scandium tin silicide Sc<sub>6</sub>Sn<sub>2</sub>Si (space group P31m), Nb-on-Sc substitution (12-fold site), 1-in-18 replacement
functional: GGA-PBEsol
substitution energy: 0.5 eV

intermetallic Rh<sub>2</sub>NiSn (space group Fm-3m), Cu-on-Ni substitution, 1-in-8 replacement
functional: GGA-PBEsol
substitution energy: -0.4 eV

silver cadmium aluminum sulfide AgCd<sub>2</sub>AlS<sub>4</sub> (space group I-42m), Hg-on-Al substitution, 1-in-4 replacement
functional: GGA-PBEsol
substitution energy: 3.4 eV

Sr2PbO4-type SnCd<sub>2</sub>O<sub>4</sub>, Al-on-Sn substitution, 1-in-4 replacement
functional: LDA
substitution energy: -1.3 eV

Mo<sub>2</sub>W<sub>2</sub>S<sub>7</sub>Te (space group Pm), Fe-on-Mo substitution (next to 5 S and 1 Te), 1-in-4 replacement
functional: SevenNet-l3i5+D3(BJ) (machine-learned potential)
substitution energy: 1.4 eV

rock-salt InAs (space group Fm-3m), Ag-on-In substitution, 1-in-16 replacement
functional: HSE
remark: doubtful: this method may have relaxed the cell to another structure than the given one
substitution energy: 0.7 eV

4H-ZnS, Te-on-S substitution (site 1 of 2), 1-in-16 replacement
functional: r²SCAN+D3(BJ)-ATM+SOC
substitution energy: 1.6 eV

L12 Rh<sub>3</sub>V, Sb-on-Rh substitution, 1-in-24 replacement
functional: WC
remark: doubtful: it includes the strain energy of another functional's geometry
substitution energy: 0.5 eV

intermetallic MgPtCu<sub>4</sub> (space group F-43m), In-on-Mg substitution, 1-in-4 replacement
functional: TM
remark: doubtful: the cell isn't fully relaxed
substitution energy: 0.3 eV

SrYGa4 (space group I-4m2), La substituting for Sr, 1 in 5
functional: GGA-PBEsol
substitution energy: -0.8 eV

Fe4NiAl5 (space group P4/mmm), Ag substituting for Ni, 1 in 4
functional: PET-OMat-S (machine-learned potential)
substitution energy: 1.4 eV

indium gallium antimonide In<sub>5</sub>GaSb<sub>6</sub> (space group Cm), Te-on-Sb substitution (site 4 of 6), 1-in-18 replacement
functional: GGA-PBEsol
remark: doubtful
substitution energy: -0.2 eV